r2SCAN+rVV10 run on orthorhombic Ag2ZnI4 (space group Pmn21), zinc-site bismuth (Bi(Zn)), 1 in every 4 substituted finished: total magnetization of the cell = 1 Bohr magnetons, largest on-site spin moment = 0.418 Bohr magnetons
HSE06 hybrid DFT run on rhombohedral CaBiO3 (space group R3), calcium-site sodium (Na(Ca)) (site 2 of 2), 12.5% Na doping finished: computed largest energy gap near the Fermi level = 2.303 eV, total magnetization of the cell = 1 Bohr magnetons, largest on-site spin moment = 0.071 Bohr magnetons
MS1 run on cubic Pt (space group Fm-3m), substitutional niobium impurity (Nb(Pt)), 6.25% Nb doping finished: mean density of states in a window of roughly ±0.4 eV centred on EF = 1.112 states/eV per atom
BEEF-vdW run on RuRhCo (space group I4mm), (110) surface, 9.3 Å film (remark: doubtful: it includes the strain energy of another functional's geometry) finished: surface energy σ = 2.58 J m-2
GGA-PBEsol run on triclinic BaVSn2F8(010) surface (space group P-1), thickness t = 11.0 Å finished: net spin moment = 0.25 μ_B/atom
MACE-MPA-0 (machine-learned potential) run on Zr2TiSe6, neutral selenium-site vacancy (V(Se)) in a sheet, supercell size: 36 atoms, reference: pure elements finished: energy of formation = 1.66 eV
HSE06 hybrid DFT run on monoclinic ordered Sc0.2In0.4Al0.2Ga0.2N (space group Cm) finished: computed E_gap = 2.46 eV
PBEsol+U run on cubic K2NaFeF6 (space group Fm-3m), neutral sodium-site vacancy (V(Na)), periodic cell with 40 atoms finished: total magnetization of the cell = 19 Bohr magnetons, largest on-site spin moment = 4.277 Bohr magnetons
DFT-LDA run on Sr3Mg3Ga8 (space group C2/m) finished: mean density of states in a window of roughly ±0.4 eV centred on EF = 0.326 states/eV per atom
r2SCAN+rVV10 run on MgZr6Sn (space group P-6m2) finished: mean density of states in a window of roughly ±0.4 eV centred on EF = 0.840 states/eV per atom
r2SCAN meta-GGA run on monoclinic FrCuAs(010) surface (space group C2/m), thickness t = 6.2 Å finished: nearest-neighbor distance averaged over all atoms = 2.713 Å, slab thickness between the outermost nuclei = 5.306 Å, shortest nearest-neighbor distance = 2.257 Å
PET-MAD-S 1.6+D3(BJ) (machine-learned potential) run on monoclinic ordered Mg0.6Zn0.2Hg0.2S0.2Te0.8 (space group Cm) finished: V/N = 30.3 Å^3/atom
GGA-PBEsol run on rhombohedral K2ScTlI6 (space group R3), neutral thallium antisite on the iodine site (Tl(I)) (site 1 of 2), supercell size: 30 atoms, reference: pure elements finished: energy of formation = 3.22 eV
LDA+SOC run on cubic La4PoTe3 (space group Pm-3m), neutral lanthanum-site vacancy (V(La)) (next to 6 Te), periodic cell with 32 atoms finished: mean density of states in a window of roughly ±0.4 eV centred on EF = 0.747 states/eV per atom
r2SCAN meta-GGA run on tetragonal In2GaPSb2 (space group I-4m2), neutral gallium-site vacancy (V(Ga)), supercell size: 30 atoms, reference: pure elements finished: energy of formation = 2.62 eV
GGA-PBEsol run on CdNiF4 (space group Cmmm), (010) surface, 10.4 Å film finished: largest on-site spin moment = 1.671 Bohr magnetons
GGA-PBEsol run on orthorhombic Ca3Mg2Ga (space group Cmmm) finished: heat of formation = -0.22 eV per atom
HSE06 hybrid DFT run on CoAgAl2 (space group I-4m2), (100) surface, 9.1 Å film finished: computed E_gap = 0.00 eV
RS-DDH run on K2HTiF7 (space group P21/m), V substituting for Ti, 1 in 4 finished: computed largest energy gap near the Fermi level = 7.249 eV, computed occupied-unoccupied gap = 7.249 eV, total magnetization of the cell = 1 Bohr magnetons, largest on-site spin moment = 0.839 Bohr magnetons
GGA-PBEsol run on cubic Ti2Ni (space group Fd-3m), nickel-site tin (Sn(Ni)), 1 in every 8 substituted finished: substitution energy = 0.44 eV
r2SCAN meta-GGA run on monoclinic SrLa3Pd4As4 (space group C2/m) finished: V/N = 22.7 Å^3/atom
DFT-LDA run on cubic Pd3In (space group Pm-3m), palladium-site rhodium (Rh(Pd)), 1 in every 24 substituted finished: mean density of states in a window of roughly ±0.4 eV centred on EF = 0.815 states/eV per atom
DFT-LDA run on monoclinic Sb3AsS6 (space group P21/m), 2D form, 1 ML finished: IP = 5.49 eV
BEEF-vdW run on tetragonal Ba2Zn4InGe3 (space group P-4m2), neutral nitrogen interstitial defect (N(i)), supercell size: 30 atoms, reference: pure elements (remark: doubtful: it includes the strain energy of another functional's geometry) finished: energy of formation = 1.19 eV